{"formula": "zinc-blende Si₀.₅Ge₀.₅", "case": "Fe-for-Si substitution (FeSi), an ordered alloy, charge 0, spin 2, about C3v symmetry, nucleus: Ge with 3 Si at 2.39 to 2.40 Å and 1 Fe at 2.47 Å, 2.47 Å from the atom with the most spin", "xc": "HSE06", "remark": "the isotropic part lacks core polarization", "isotropic ⁷³Ge hyperfine coupling a [MHz]": -0.49, "axial ⁷³Ge hyperfine coupling b (A∥ = a + 2b) [MHz]": 1.34}
{"formula": "alpha-Ge", "case": "N substitutional next to an Al substitutional (NGe–AlGe), at the measured lattice, charge -1, spin 1/2, about Cs symmetry, nucleus: Ge with 4 Ge at 2.44 to 2.45 Å, 2.45 Å from the atom with the most spin, mean of 2 alike", "xc": "DD-PBE0 on HSE06 geometries", "remark": "this charge is never the stable one; the isotropic part lacks core polarization", "isotropic ⁷³Ge hyperfine coupling a [MHz]": -5.05, "axial ⁷³Ge hyperfine coupling b (A∥ = a + 2b) [MHz]": -1.81}
{"formula": "rutile GeO2", "sg": "P42/mnm", "case": "As on Ge's site next to F on O's site, charge +1, spin 1/2, about Cs symmetry, nucleus: Ge with 6 O at 1.84 to 1.93 Å, 2.84 Å from the atom with the most spin", "xc": "HSE06", "remark": "this charge is never the stable one; the isotropic part lacks core polarization", "isotropic ⁷³Ge hyperfine coupling a [MHz]": -14.6, "axial ⁷³Ge hyperfine coupling b (A∥ = a + 2b) [MHz]": -0.14}